DFT results

crystal, space group, theory, density of states within about 0.2 eV of the Fermi energy [states/eV per atom]
monoclinic RuAg₃Cu₄, P2/m, HSE06, 0.333